When Sn$_2$Al$_3$IrLa$_3$ (space group P$\bar{6}$2m) is calculated with DFT (r2SCAN), the La 5d projected DOS at the Fermi level (states/eV per La atom) is 0.47, the La 4f projected DOS at the Fermi level (states/eV per La atom) is 0.045, the Ir 5d projected DOS at the Fermi level (states/eV per Ir atom) is 0.18, the Al 3p projected DOS at the Fermi level (states/eV per Al atom) is 0.13, the Sn 5s projected DOS at the Fermi level (states/eV per Sn atom) is 0.006 and the Sn 5p projected DOS at the Fermi level (states/eV per Sn atom) is 0.098.

When Cu$_3$MgCa$_2$ (space group P6$_3$/mmc) is calculated with DFT (r2SCAN), the Ca 3d projected DOS at the Fermi level (states/eV per Ca atom) is 0.71 and the Cu 3d projected DOS at the Fermi level (states/eV per Cu atom) is 0.085.

We ran DFT (r2SCAN) on Pd$_{12}$Mg$_3$Y (space group P4/mmm) and found that its Y 4d projected DOS at the Fermi level (states/eV per Y atom) is 0.46 and its Pd 4d projected DOS at the Fermi level (states/eV per Pd atom) is 0.83.

We ran r2SCAN+rVV10 on IrRhLa$_4$Se$_2$ (space group P2/m) and found that its La 5d projected DOS at the Fermi level (states/eV per La atom) is 0.83, its La 4f projected DOS at the Fermi level (states/eV per La atom) is 0.082, its Rh 4d projected DOS at the Fermi level (states/eV per Rh atom) is 0.092, its Ir 5d projected DOS at the Fermi level (states/eV per Ir atom) is 0.081 and its Se 4p projected DOS at the Fermi level (states/eV per Se atom) is 0.17.

We ran DFT (r2SCAN) on In$_2$CrV$_3$C$_2$ (space group P3m1) and found that its V 3d projected DOS at the Fermi level (states/eV per V atom) is 0.78, its Cr 3d projected DOS at the Fermi level (states/eV per Cr atom) is 0.34, its In 5s projected DOS at the Fermi level (states/eV per In atom) is 0.013, its In 5p projected DOS at the Fermi level (states/eV per In atom) is 0.13 and its C 2p projected DOS at the Fermi level (states/eV per C atom) is 0.044.

We ran DFT (r2SCAN) on Pt$_6$La$_2$P (space group C2/m) and found that its La 5d projected DOS at the Fermi level (states/eV per La atom) is 0.23, its La 4f projected DOS at the Fermi level (states/eV per La atom) is 0.033, its Pt 5d projected DOS at the Fermi level (states/eV per Pt atom) is 0.22 and its P 3p projected DOS at the Fermi level (states/eV per P atom) is 0.34.

When Bi$_2$SnIn$_3$Ca$_3$ (space group P$\bar{6}$2m) is calculated with r2SCAN+rVV10, the Ca 3d projected DOS at the Fermi level (states/eV per Ca atom) is 0.33, the In 5s projected DOS at the Fermi level (states/eV per In atom) is 0.12, the In 5p projected DOS at the Fermi level (states/eV per In atom) is 0.45, the Sn 5s projected DOS at the Fermi level (states/eV per Sn atom) is 0.18, the Sn 5p projected DOS at the Fermi level (states/eV per Sn atom) is 0.15 and the Bi 6s projected DOS at the Fermi level (states/eV per Bi atom) is 0.050.

When Ga$_2$Cu$_2$Ba (space group C2/c) is calculated with DFT (r2SCAN), the Ba 5d projected DOS at the Fermi level (states/eV per Ba atom) is 0.44, the Cu 3d projected DOS at the Fermi level (states/eV per Cu atom) is 0.069, the Ga 4s projected DOS at the Fermi level (states/eV per Ga atom) is 0.029 and the Ga 4p projected DOS at the Fermi level (states/eV per Ga atom) is 0.34.

We ran DFT (r2SCAN) on Pd$_2$Nb$_5$ (space group I4/mmm) and found that its Nb 4d projected DOS at the Fermi level (states/eV per Nb atom) is 0.95 and its Pd 4d projected DOS at the Fermi level (states/eV per Pd atom) is 0.22.

When Sn$_2$AuPd$_2$ (space group P$\bar{3}$m1) is calculated with DFT (r2SCAN), the Pd 4d projected DOS at the Fermi level (states/eV per Pd atom) is 0.17, the Au 5d projected DOS at the Fermi level (states/eV per Au atom) is 0.072, the Sn 5s projected DOS at the Fermi level (states/eV per Sn atom) is 0.057 and the Sn 5p projected DOS at the Fermi level (states/eV per Sn atom) is 0.30.

We ran DFT (r2SCAN) on Fe3Co4Ge (space group P4/mmm) and found that its Fe 3d projected DOS at the Fermi level (states/eV per Fe atom) is 0.22, its Co 3d projected DOS at the Fermi level (states/eV per Co atom) is 0.13, its Ge 4s projected DOS at the Fermi level (states/eV per Ge atom) is 0.042 and its Ge 4p projected DOS at the Fermi level (states/eV per Ge atom) is 0.23.

When AlGa$_4$Ba$_2$Ge$_3$ (space group P$\bar{4}$m2) is calculated with DFT (r2SCAN), the Ba 5d projected DOS at the Fermi level (states/eV per Ba atom) is 0.31, the Ga 4s projected DOS at the Fermi level (states/eV per Ga atom) is 0.089, the Ga 4p projected DOS at the Fermi level (states/eV per Ga atom) is 0.22, the Al 3p projected DOS at the Fermi level (states/eV per Al atom) is 0.28, the Ge 4s projected DOS at the Fermi level (states/eV per Ge atom) is 0.064 and the Ge 4p projected DOS at the Fermi level (states/eV per Ge atom) is 0.20.